Computed values

r2SCAN+rVV10 predicts that m-phase HfO2 (P21/c) containing calcium at 3.12% and tantalum at 6.25% of all cations (fully relaxed, single Hf29Ta2CaO64 SQS) has a monoclinic angle of 99.2 degrees and a volume per cation site of 34.22 Å³.